Simulation summary

GaRhHfMg (F-43m) | DFT (PBEsol) | optical constant n at 193 nm 1.140 | extinction coefficient k at 193 nm 2.094
Zn4Sn4Te3Se5 (Cmm2) | rev-vdW-DF2 | optical constant n at 193 nm 1.581 | extinction coefficient k at 193 nm 1.941
InAuZr (F-43m) | DFT (PBEsol) (remark: doubtful: two programs disagree under PBEsol) | optical constant n at 193 nm 1.193
Lu4Te3O4 (C2/m) | hybrid DFT (HSE06) | optical constant n at 193 nm 2.256 | extinction coefficient k at 193 nm 1.631
Li2RhGa (F-43m) | DFT (r2SCAN) (remark: doubtful: two programs disagree under PBEsol) | optical constant n at 193 nm 1.053
Mg2Si (Fm-3m) | DFT (r2SCAN) (remark: doubtful) | optical constant n at 193 nm 0.435 [measured: refractive index 4 (at 550 nm, approximate value)]
Li2RhAl (F-43m) | DFT (r2SCAN) (remark: doubtful: two programs disagree under PBEsol) | optical constant n at 193 nm 1.133 | extinction coefficient k at 193 nm 1.202
Na3PS4 (Pmn21) | DFT (r2SCAN) (remark: doubtful: two programs disagree under PBEsol) | optical constant n at 193 nm 2.069
Mg2ZrAu2Ga2 (C2/m) | DFT (PBEsol) (remark: doubtful: two programs disagree under PBEsol) | optical constant n at 193 nm 0.897